A gallium atom occupying a zinc lattice site in MgAgZn₂ (No. 139) (1 in 16) was studied in DFT (PBEsol), where its density of electronic states g(E) within roughly 0.4 eV on either side of the Fermi level equals 0.274 states/eV per atom.

Within HSE06 hybrid DFT, Ga₂Al₂BAs₅ (No. 160) is found to have a heat of formation of -0.32 eV/atom.

Within HSE06 hybrid DFT, an iron atom occupying a chromium lattice site in CrAl₃ (No. 139) (1 in 8) is found to have a density of electronic states g(E) within roughly 0.4 eV on either side of the Fermi level of 0.207 states/eV per atom, a spin polarization P close to the Fermi level of -4.02 %, a total spin moment ms of the cell of 0.176 μB and a maximum spin magnetic moment on a single atom of 3.538 μB.

Within r2SCAN meta-GGA, a (100) film of PtZn3 (about 8 Å thick, with Pd for the outermost Pt) (remark: doubtful) is found to have a density of electronic states g(E) within roughly 0.2 eV on either side of the Fermi level of 0.258 states/eV per atom.

Within DFT (PBEsol), SrAu₃Sn₃ (No. 59) is found to have a B0 of 70 GPa.

Within DFT (PBEsol), HfNi₅RuZn (No. 38) is found to have a B0 of 204 GPa.

Within DFT (PBEsol), Cu₃AsS₄ (No. 31) is found to have a density of electronic states g(E) within roughly 0.4 eV on either side of the Fermi level of 0.209 states/eV per atom.

A neutral zinc-on-silver antisite (site 2 of 3) in SrAg₆Zn₆ (No. 12) (26-atom cell) was studied in r2SCAN meta-GGA, where its density of electronic states g(E) within roughly 0.4 eV on either side of the Fermi level equals 0.303 states/eV per atom.

Within r2SCAN meta-GGA, an iron atom occupying a cobalt lattice site in Sc₂Ru₃Co (No. 166) (1 in 4) is found to have an a-axis lattice constant of 5.153 Å, a lattice parameter c of 12.22 Å, an average distance from the impurity site to the 6 nearest atoms of 2.521 Å and a relative change in volume per atom of 0.462 %.

Zr substituting for Y in YRhPtSi2 (Cmme) (1 in 6) was studied in DFT (PBEsol), where its ΔE_sub equals 0.99 eV.

Within r2SCAN meta-GGA, the (010) surface of Ir2NiCu2Al5 (Amm2) (8.3 Å film) is found to have a work function Φ of 4.80 eV.

A neutral Cu interstitial in Rb4Fe2S5 (P-1) (44-atom cell, from the pure elements) was studied in SevenNet-0 (machine-learned potential) (remark: not the ground state; doubtful: it relaxed to a cell whose proportions differ from the given one's by over 8%), where its energy of formation equals 0.41 eV.

Within HSE06 hybrid DFT, the (1 1 0) xenotime-type holmium arsenate surface (7.5 Å film) is found to have a maximum spin magnetic moment on a single atom of 3.959 μB.

Sr₂Au₄AgSn₃ (No. 115) was studied in DFT-LDA, where its density of electronic states g(E) within roughly 0.4 eV on either side of the Fermi level equals 0.398 states/eV per atom.

Within r2SCAN meta-GGA, the (0 1 0) MnFeB₂ surface (No. 38) (8.7 Å film) is found to have a specific surface energy of 3.29 J/m².

The neutral sulfur vacancy (site 4 of 6) in Cd₂HgS₃ (No. 8) (36-atom cell) was studied in HSE06 hybrid DFT, where its calculated width of the largest electronic gap close to EF equals 2.128 eV and its calculated occupied-unoccupied gap equals 2.128 eV.